When the etch step (*N)2(*NH)Si(NH2) + SF4(g) → (*N)2(*NH)SiF + SF3(NH2)(g) (SF4 replacing NH2) on β-Si3N4(0001) with 6.0 × 10^14 cm⁻² NH2 and 6.0 × 10^14 cm⁻² NH (1.50 nm² surface cell) is calculated with transition-state theory on ωB97M-V//r2SCAN+rVV10 with a CCSD(T) cluster correction (remark: r2SCAN+rVV10 missed its lab check on barriers), the log10 of the rate of passing over the activation barrier in s⁻¹ per available site, gas reactant at 1 Torr, 25 °C is -18.5, the log10 of the rate of passing over the activation barrier in s⁻¹ per available site, gas reactant at 1 Torr, 250 °C is -10.6, the log10 of the rate of passing over the activation barrier in s⁻¹ per available site, gas reactant at 1 Torr, 600 °C is -6.3, the log10(k/s⁻¹) from the adsorbed state at 25 °C is -12.4, the log10(k/s⁻¹) from the adsorbed state at 250 °C is -2.2 and the log10(k/s⁻¹) from the adsorbed state at 600 °C is 3.2.
We ran r2SCAN+rVV10//rev-vdW-DF2 on the reaction TiCl4(g) + 1/2 Si2Cl6(g) + 7/2 H2(g) → TiSi(s) + 7 HCl(g) (remark: this method missed its lab check, putting depositions too far uphill) and found that its reaction energy (electronic) is 5.67 eV, its ΔG at 200 °C with each gas at 1 bar is 4.28 eV, its ΔG at 300 °C with each gas at 1 bar is 3.99 eV and its ΔG at 400 °C with each gas at 1 bar is 3.70 eV.
We ran DFT (PBEsol) on a cluster of 2 Ir atoms on the bare ZrN(100) surface (lowest-energy isomer identified, without surface reaction) (remark: the same calculation in r2SCAN+rVV10 missed its lab check) and found that its energy gain per atom on clustering of isolated adatoms (positive if clustering is favourable) is 0.47 eV, its single-atom removal energy, referenced to an isolated adatom on the surface is 0.95 eV, its formation energy per atom with respect to bulk metal is 1.72 eV and its energy released per atom on forming the adsorbed cluster from free gas-phase atoms (positive if exothermic) is 6.66 eV.
We ran r2SCAN on r2SCAN+rVV10 geometries on the reaction Si-O + HCl → Si-Cl + H-O of one molecule with one Si-O bond in SiO2 glass (single typical site: bond length 1.62 Å, Si under attack with 4 O neighbors, departing O with 2 Si neighbors and a bond angle of 142°) (remark: barely checked against measurements; a learned potential made the glass; probably about 0.2 eV too low, to judge by coupled cluster on molecules) and found that its TS energy (relative to the isolated molecule and bare glass) is 1.95 eV and its energy barrier relative to the most stable pre-reaction complex at the bond is 2.05 eV.
We ran hybrid DFT (HSE06) on a Si dangling bond (backed by three Si, a model of the Pb1 centre) with P in place of the Si near the interface of Si4O5N2 on Si(001) (1.1 Å into the Si from interface 2) (remark: one site in one model; not checked against measurements) and found that its passivation reaction energy (negative if exothermic) exchanging atoms with black P and Si (Fermi level at mid-gap of Si) is -1.53 eV.
When MoO2Cl2 adsorbed on a full inhibitor layer of butanethiol (bound by BuSH → C4H9S* + ½ H2; 5.4 per nm²) on Pt (111), bare (1.67 nm² supercell) is calculated with optB88-vdW//r2SCAN+rVV10 (remark: not checked against measurements), the molecular E_ads, negative for exothermic adsorption is -0.69 eV.
We ran hybrid DFT (HSE06) on H-adatom-decorated W_Mo in isolated 1L 2H-MoS2 (remark: not checked against measurements) and found that its formation energy when neutral (from bcc W, H2 gas and bcc Mo) is 1.76 eV.
We ran r2SCAN + Boltzmann transport with a constant mean free path on Li2BaMg2Ge2 in R-3m (r2SCAN structure) (remark: this method missed its lab check; its Fermi surface is small, so slight doping could change this greatly; the bands' parts of the mean Hall coefficient nearly cancel, so unequal scattering could change even its sign) and found that its normal Hall coefficient at 295 K (low field along a, negative for n-type conduction) is -159 ×10⁻¹⁰ m³/C, its low-field ordinary Hall coefficient RH at 295 K for B ∥ c is 138 ×10⁻¹⁰ m³/C and its direction-averaged ordinary low-field Hall coefficient RH at 295 K (negative for electrons) is -60.2 ×10⁻¹⁰ m³/C.
When a nitrogen atom occupying a carbon lattice site in 3C-carborundum in F-43m (ground-state configuration in each charge state) is calculated with DD-r2SCAN (remark: not checked against measurements), the isotropic elastic dipole in charge state +1 with the Fermi level at the VBM (positive for lattice expansion) is -4.2 eV.
When an N atom (in C6H20N3Sn, which has no bond to the surface; bonded to 2 C and Sn) of reacted Sn(NMe2)4 (split into C6H20N3Sn (with H2 from the slab, with no bond to the surface) and C2H7N (with H from the slab, with no bond to the surface)) on O/TiN(111) (1 ML in bulk-continuation N sites, 1/3 of the O present as OH) (surface coverage 1.08 nm⁻²) is calculated with PBEsol ΔSCF on r2SCAN+rVV10 geometries (remark: not checked against measurements; an idealized termination; other products may be lower; the hole is probably overscreened in this small cell; a charge-transfer final state, so the main line may lie higher), the vacuum-referenced N 1s binding-energy shift (using the adsorbate-free surface work function) relative to N bonded to 2 C and Sn in gaseous Sn(NMe2)4 is -1.24 eV.
We ran transition-state theory on optB88-vdW//r2SCAN+rVV10 on the reaction O-H* + Ru(tmm)(CO)3 → O-Ru(CO)3(tmm·H)* (Ru(tmm)(CO)3 = tricarbonyl(trimethylenemethane)ruthenium) at a full inhibitor layer of bis(dimethylamino)dimethylsilane (bound by SiMe2(NMe2)2 + H* → SiC4H12N* + C2H7N; 1.9 per nm²) on disordered RuO2 layer on Ru(0001), with 3.8 OH per nm² (a model of ruthenium's native oxide) (1.57 nm² surface unit cell, gas-phase pressure of 10 Pa) (remark: not checked against measurements; from a constrained structure, not a true saddle; its electronic state is in doubt; one patch of a glass that a learned potential made; other bonds change too; the product can fall back, so it assumes a further step that takes 1 s; the true top may be higher; with estimated vibrations) and found that its log10 of the net turnover frequency in s⁻¹ at 150 °C, neglecting competing reactions is -21.9, its log10 of the net turnover frequency in s⁻¹ at 250 °C, neglecting competing reactions is -20.4 and its log10 of the net turnover frequency in s⁻¹ at 350 °C, neglecting competing reactions is -19.4.
We ran scalar-relativistic CCSD(T) on a single gas-phase pair of neutral Fe and Tc atoms (lowest electronic state found, head-on collision, vs. center-of-mass energy) (remark: not checked against measurements; less sure, as one determinant describes the pair poorly) and found that its classical turning point at 1 eV is 1.687 Å and its classical turning point at 3 eV is 1.561 Å.
When an iron atom occupying a zirconium lattice site in monoclinic zirconium(IV) oxide (charge -1, spin 5/2, about C1 symmetry, nucleus: O with 1 Fe at 1.97 Å and 2 Zr at 2.07 to 2.14 Å, 1.97 Å from the atom with the most spin) is calculated with r2SCAN on HSE06 geometries, the ¹⁷O CQ is -2.07 MHz and the Voronoi atomic spin population ρ is 0.162 electrons.
When a Zn atom (neighbours O at 1.96, 1.97, 1.98 and 2.05 Å; H at 1.84 Å; nearest metal Zn at 2.89 Å; 1.84 Å from the defect) at interstitial H (charge 0; as H on metal; nearest metals Zn at 1.8 Å, Zn at 1.8 Å, Zn at 2.7 Å, Zn at 2.9 Å and Zn at 2.9 Å) in amorphous oxide of Ga and Zn in the atomic ratio 1:5 is calculated with HSE06 on r2SCAN geometries (remark: a learned potential made the glass; the isotropic part lacks core polarization; this form is never the stable one in HSE06), the ⁶⁷Zn isotropic hyperfine parameter A_iso is -46.7 MHz, the smallest-magnitude ⁶⁷Zn A-tensor principal component is -31.7 MHz, the intermediate-magnitude principal value of the ⁶⁷Zn hyperfine tensor is -53.5 MHz and the principal ⁶⁷Zn hyperfine coupling constant of largest magnitude is -55.0 MHz.
We ran LAK ΔSCF on r2SCAN geometries on an O atom (of a hydroxyl; neighbours Zn at 1.97 Å (which has 4 O), In at 2.15 Å (5 O); H at 0.970 Å; 0.97 Å from the defect) at interstitial H (charge +1; as a hydroxyl; nearest metals Zn at 2.5 Å, In at 2.5 Å, Zn at 2.8 Å, In at 2.8 Å and Zn at 2.8 Å) in a-InGaZnO (In:Ga:Zn = 1:3:6) (remark: a learned potential made the glass; without the cell's charged background, about 0.2 eV higher per unit of positive charge) and found that its EB(O 1s) − ⟨EB(O 1s, defect-free film)⟩ is 0.99 eV.
We ran hybrid DFT (HSE06) on an O vacancy near the interface of amorphous Al2O3 on amorphous In3GaZn2O8 (0.6 Å into the amorphous In3GaZn2O8 from interface 2, at a site bonded to 1 Al + 1 Ga + 1 In) (remark: one site in one model; this method missed its lab check) and found that its a_iso (115In, atom with the most spin, q = +1) is 3903.6 MHz.
When CH3NC(CH3)(O)NCH3* dissociation into CH3NC(CH3)O* and CH3N* on Ru(10-15) is calculated with harmonic transition-state theory on RPBE//rev-vdW-DF2, the log10 of the rate constant of the forward reaction in s⁻¹ at 200 °C is 13.0, the log10 of the rate constant of the forward reaction in s⁻¹ at 300 °C is 13.1, the log10 of the rate constant of the forward reaction in s⁻¹ at 400 °C is 13.1 and the log10(k_rev/s⁻¹) at 300 °C, per site at unit coverages is -10.9.
We ran r2SCAN-D4//ωB97X-D3(BJ) on electron-impact cracking of RuOCl gas to RuCl⁺ + O + 2e⁻ (remark: not checked against measurements; a ground state's spin is unsure) and found that its thermodynamic threshold (T = 0 K) is 13.25 eV.
We ran B2GP-PLYP-D3(BJ)//ωB97X-D3(BJ) on the gas-phase dissociative ionization e⁻ + AsHMe → AsMe + H⁺ + 2 e⁻ (remark: not checked against measurements) and found that its thermodynamic threshold (T = 0 K) is 16.39 eV.
We ran HSE06 on r2SCAN+rVV10 geometries on bilayer 3R-MoSe2 with stacking sequence AbA-BcB from bottom to top (atomic planes listed from the bottom, A/B/C for anions and a/b/c for cations) (remark: not checked against measurements) and found that its calculated band gap is 1.75 eV.
We ran scalar-relativistic r2SCAN on a single gas-phase pair of neutral Se and Re atoms (lowest-energy state found, separate α and β spatial orbitals) and found that its excess of α over β electrons at an interatomic distance of 0.35 Å is 1, its excess of α over β electrons at an interatomic distance of 0.4 Å is 3, its excess of α over β electrons at an interatomic distance of 0.45 Å is 3, its excess of α over β electrons at an interatomic distance of 0.5 Å is 1, its excess of α over β electrons at an interatomic distance of 0.6 Å is 1 and its excess of α over β electrons at an interatomic distance of 0.7 Å is 1.
When an O atom (bonded to 3 In and 1 Zn at 2.05 to 2.21 Å) in amorphous InGaZnO4 (defect-free, quenched sample 5) is calculated with LAK on r2SCAN geometries (remark: such values missed their lab check; a learned potential made the glass), the ¹⁷O C_Q is 1.76 MHz.
When the reactant complex of the gas-phase oxidative addition Ir(C2H4)Cp + H2O → IrH(C2H4)Cp(OH) (S = 0) is calculated with PW6B95-D3(BJ)//ωB97X-D3(BJ) (remark: not checked against measurements), the 298 K enthalpy referenced to the isolated reactants is -56.1 kJ/mol.
When wurtzite Al0.75Sc0.25N doped with 4.17% In on the cation sites (stress-free, single Al34Sc12In2N48 special quasirandom structure, collective polarization reversal through the hexagonal-BN-like intermediate) is calculated with DFT (PBEsol) (remark: not checked against measurements), the ferroelectric switching barrier is 108.9 meV per formula unit, the energy of the switched state referenced to the as-built state, dopants staying on the same sites is 6.1 meV per formula unit and the ferroelectric polarization Ps along c, half of the total reversal 2P_s is 116.4 μC cm⁻².